Crystal & Space group & System & Method & Remark & Result & measured \\
\hline
MgCdS2 & Amm2 & - & r2SCAN+D3(BJ) & - & calculated E_g^dir 2.308 eV & - \\
Mg₂GeS₄ & Fd3̄m, cubic & - & TASK & - & calculated E_g^dir 1.191 eV & - \\
Sc₃In₂N₅ & Immm, orthorhombic & - & GGA-PBEsol & - & calculated E_g^dir 1.016 eV & - \\
calcite-type gallium borate & - & on the lattice of IrBO3 & HSE & - & calculated E_g^dir 5.357 eV; median optical transition energy E_med 12.90 eV & - \\
Ag₂Zn₂AlGaSe₆ & P1, triclinic & -4.5% uniaxial strain along [010] & HSE & - & calculated E_g^dir 1.382 eV; hole conductivity effective mass (directional harmonic mean) 0.789 m₀; energy difference ΔE with respect to the unstrained lattice 9.790 meV/atom; uniaxial normal stress (compression negative) -2.720 GPa & - \\
stannite Cu₂HgGeS₄ & - & -1% biaxial strain in the (100) plane & LDA & doubtful: the gap is so narrow that the bands may be crossed or inverted & calculated E_g^dir 0.029 eV & unstrained Cu2HgGeS4 (high-temperature orthorhombic, Pmn21): band gap 1.6 eV \\
K2AgAuS2 & C2/m & - & HSE & - & calculated E_g^dir 3.368 eV; hole conductivity effective mass (directional harmonic mean) 0.988 m₀ & - \\
BaLuCuS₃ & Cmcm, orthorhombic & - & HSE & - & calculated E_g^dir 2.357 eV; median optical transition energy E_med 7.069 eV & - \\